First-principles data

* Cu3RhTi8 (space group P4/mmm): r²SCAN hyperbolic bandwidth 0.00 eV, average interband ε₂ between 800 and 2500 nm 43
* Fe5P3Yb (space group Pnma): r²SCAN density of states at the Fermi level with spin-orbit coupling 0.63 per eV per atom